Formula & Symmetry & Case & Theory & LDA decomposition energy (compound minus competing-phase mixture) [meV per atom] \\
\hline
Al$_{2}$CaO$_{4}$ & P2$_{1}$/m & compare: mixture & LDA against the same mixture relaxed again & -65 \\
IrZnZr & Cmcm & compare: mixture & LDA against the same mixture relaxed again & -111 \\
O$_{3}$Pb$_{2}$ & P2$_{1}$/c & compare: mixture & LDA against the same mixture relaxed again & -12 \\